Calculated properties

## Al(CH3)F2 adsorbed on Al/Co-terminated CoAl(110)
optB88-vdW//rev-vdW-DF2 results
remark: the same calculation in rev-vdW-DF2 missed its lab check; some starts fell apart, so it may be short-lived
energy of adsorption (negative = exothermic): -1.74 eV
formation energy ΔE_f with respect to solid aluminum and gaseous CH4, HF and H2: -4.09 eV

## ionizing collision of an electron with a free BH3(PH3) molecule producing BH2(PH3) + H⁺ + 2e
r²SCAN-D4//ωB97X-D3(BJ) results
remark: not checked against measurements
E_th (thermochemical, 0 K): 17.31 eV

## amorphous phase of In-Ga-Zn-O with 1:4:1 cation stoichiometry, Ga atom (neighbours O at 1.86, 1.90, 1.94 and 2.10 Å; H at 1.67 Å; nearest metal Ga at 2.99 Å; 1.67 Å from the defect) at an O vacancy holding two H (charge +2; as one H on metal and a hydroxyl; the missing O was bonded to 1 In and 2 Ga; nearest metals Ga at 1.6 Å, Ga at 2.0 Å, In at 2.6 Å, Ga at 3.2 Å and Ga at 3.3 Å)
r²SCAN results
remark: not checked against measurements; a learned potential made the glass; without the cell's charged background, about 0.2 eV higher per unit of positive charge; with the core hole its sign may differ
initial-state Ga 1s binding energy relative to the average for gallium in the defect-free film: 0.19 eV
initial-state chemical shift of the Ga 1s XPS binding energy from the same atom's defect-free value: 0.22 eV

## perovskite-phase SrTiO3, (001) film clamped to the lattice of SrVO3, space group I4cm, pseudocubic axes a ≤ b
GGA-PBEsol results
remark: the same calculation in r2SCAN+rVV10 missed its lab check; the cell is polar, so this may be a frozen ferroelectric's response; r2SCAN+rVV10 missed a lab check of how strain shifts anatase's soft mode; omits the quantum motion that keeps real SrTiO3 non-polar
frequency of the soft mode polarized along a: 92 cm^-1
ω_soft (E ∥ b): 92 cm^-1
ω_soft (E ∥ c): 143 cm^-1
proportion of the ionic dielectric response along a arising from the soft phonon: 0.12
soft-mode fraction of the ionic dielectric constant along b: 0.12
fraction of the c-axis ionic permittivity due to the soft mode: 0.34